Computed values

According to r²SCAN, a Si-on-O substitution (Si(O)) in cubic indium oxide (q = +4, off-site relaxation to a geometry resembling Si_i + neighboring vacancy) has an off-center displacement of Si of 2.70 angstrom.